Task: estimate the r²SCAN+U result for HoCrTeO6 [P-31c].
Answer: calculated density 6.70 g/cc and signed distance to the hull of all other phases (positive above) -10 meV/atom

Q: What does r²SCAN give for Ag<sub>2</sub>GdSi<sub>2</sub> [I4/mmm, #139]?
A: The calculated density is 7.68 g/cc, the signed distance to the hull of all other phases (positive above) is -20 meV/atom, the cohesive energy (E<sub>coh</sub>) is 4.23 eV/atom and the N(E<sub>F</sub>) is 0.20 per eV per atom.

Task: estimate the GGA-PBE result for PtPd<sub>2</sub>Rb<sub>6</sub> [P-3m1, #164].
Answer: calculated density 3.78 g/cc and cohesive energy (E<sub>coh</sub>) 1.88 eV/atom

Q: What does r²SCAN give for FeKP [P4/nmm, #129]?
A: The calculated density is 2.59 g/cc, the cohesive energy (E<sub>coh</sub>) is 3.42 eV/atom and the N(E<sub>F</sub>) is 0.549 per eV per atom.

Q: What does r²SCAN+U give for La2NiTiO6 [P21/c]?
A: The calculated density is 6.55 g/cc and the signed distance to the hull of all other phases (positive above) is -28 meV/atom.

Task: estimate the r²SCAN result for Mn<sub>2</sub>NaO<sub>3</sub> [Immm, #71].
Answer: calculated density 4.76 g/cc, signed distance to the hull of all other phases (positive above) 50 meV/atom, cohesive energy (E<sub>coh</sub>) 4.64 eV/atom and N(E<sub>F</sub>) 0.12 per eV per atom

Q: What does r²SCAN give for NaTcO(AsO4) [C2/c]?
A: The calculated density is 4.67 g/cc, the signed distance to the hull of all other phases (positive above) is -21 meV/atom and the cohesive energy (E<sub>coh</sub>) is 4.72 eV/atom.

Q: What does r²SCAN give for SnTiCu<sub>2</sub> [Fm-3m, #225]?
A: The calculated density is 8.11 g/cc, the signed distance to the hull of all other phases (positive above) is 122 meV/atom, the cohesive energy (E<sub>coh</sub>) is 4.00 eV/atom and the N(E<sub>F</sub>) is 0.48 per eV per atom.